crystal  space group  case  functional  M_tot per cell [μ_B]  largest on-site spin moment [μ_B]
stannite Cu2ZnGeS4  I-42m  As substituting for Ge, 1 in 5  SOGGA11  0.922  0.080